intermetallic AuInSn [F$\bar{4}$3m], neutral indium on the gold site, relative to the pure elements, supercell of 24 atoms by optB88-vdW (remark: doubtful: it includes the strain energy of another functional's geometry) → defect formation enthalpy ΔH$_f$ 1.20 eV
ordered KTa$_{0.5}$Nb$_{0.5}$O$_3$ [Cm], neutral oxygen vacancy (site 4 of 4), relative to the pure elements, supercell of 30 atoms by SOGGA (remark: doubtful: it includes the strain energy of another functional's geometry) → defect formation enthalpy ΔH$_f$ 5.74 eV
iridium boride IrB$_2$ [Pmmn] by DFT (r2SCAN) → formation energy from the elements -0.11 eV per atom
intermetallic TaRh$_2$Ga (110) surface [P4/mmm], slab thickness = 8.1 Å by hybrid DFT (HSE06) → theoretical band gap E$_g$ 0.00 eV
BaN6 [P21/m], As substituting for N (site 5 of 6), 1 in 48 by hybrid DFT (HSE06) → theoretical largest gap near E$_F$ 4.039 eV, theoretical electronic gap between occupied and empty levels 4.039 eV
ordered Ba$_{0.5}$Sr$_{0.5}$CuSi [P$\bar{3}$m1] by PET-OMAD-S (machine-learned potential) → bulk modulus B$_0$ 55 GPa
lanthanum arsenide LaAs$_5$ [P2$_1$/m], phosphorus at the arsenic position (5-fold site), 1/30 substitution by DFT (r2SCAN) → ΔE$_{sub}$ 0.08 eV
intermetallic BaMg$_6$Ga$_4$ [P$\bar{6}$m2], neutral gallium vacancy (8-fold site), relative to the pure elements, supercell of 33 atoms by DFT (r2SCAN) → defect formation enthalpy ΔH$_f$ 1.21 eV
intermetallic Zr$_2$AgAl$_2$ (100) surface [P4/mbm], slab thickness = 16.6 Å by r²SCAN+SOC (remark: doubtful: it includes the strain energy of another functional's geometry) → specific surface energy 1.88 J/m2
Co2Pt2NiAl [C2/m], (010) surface, 5.5 Å film by DFT-PBEsol → net magnetic moment μ 0.71 μ_B/atom
La$_8$As$_3$Se$_5$ [R$\bar{3}$m], bromine at the selenium position (site 1 of 3), 1/10 substitution by vdW-DF3-opt1 → average DOS within approximately ±0.4 eV of the Fermi level 0.493 states/eV per atom
NbWS$_2$Se$_2$ [Cm], arsenic at the sulfur position (site 3 of 4), 1/8 substitution by r²SCAN+D3(BJ) → average DOS within approximately ±0.4 eV of the Fermi level 0.424 states/eV per atom
ordered In$_{0.75}$Ga$_{0.25}$Se$_{0.5}$S$_{0.5}$ [P3m1], neutral indium vacancy (site 5 of 6), cell size N$_{atoms}$ = 48 by r²SCAN+D3(BJ) → mean radial shift ⟨Δr⟩ of the defect's first neighbours (negative if inward) -0.171 angstrom, greatest distance moved by any host atom 0.580 angstrom
ordered K$_{0.5}$Na$_{0.5}$CuTe (11$\bar{2}$0) surface [P$\bar{3}$m1], slab thickness = 11.0 Å by DFT (LDA) → theoretical smallest direct gap 1.152 eV
RhNi4Cu4 [I4/mmm], (001) surface, 5.3 Å film by DFT (r2SCAN) → E$_{vac}$ − E$_F$ 4.74 eV
Hf$_2$ZrS$_4$Se$_2$, sheet by SCAN → ionization potential 6.45 eV